r2SCAN+rVV10 predicts that AlBN2 [Cm] (-0.5% biaxial strain in the (100) plane) has a longest distance from B to its first shell of neighbours of 1.503 Å and a strain normal to the (100) plane of 0.392 %.

r2SCAN meta-GGA gives B3N2P [C222] (at 3 GPa) a longest distance from B to its first shell of neighbours of 1.841 Å and a change in volume of -1.083 %.